Computed values

Crystal & System & Theory & Remark & Height of the crossing point above the initial-state minimum in the configuration coordinate diagram, hole capture at q = -1 [eV] \\
\hline
beta-gallium oxide & vacancy–S defect pair (V$_\text{Ga}$–S$_\text{O}$), on the Ga site with 4 O neighbours at a mean 1.84 Å and the O site with 3 Ga neighbours at a mean 1.87 Å, net spin 1 μB at charge 0 and 0 μB at charge -1 & HISS & the same atoms are lower as another defect; the host also self-traps holes; from an extrapolated curve; such barriers missed their lab check, and real ones can be far lower & 1.44 \\